At the DFT-PBEsol level, SrBiNO2 (I4/mcm) (remark: doubtful) shows a density of states within about 0.4 eV of the Fermi level of 0.321 states/eV per atom.
According to PBE+D3(BJ), NbW2MoSe8 (Imm2) (+2.25% biaxial strain in the (010) plane, other dimensions held) (remark: doubtful) has a density of states within about 0.4 eV of the Fermi level of 0.273 states/eV per atom.